Calculated properties

Formula & Symmetry & Theory & Maximum local spin moment [μB] \\
\hline
BaCoAlF7 & C2/c, #15 & PBE+U & 2.780 \\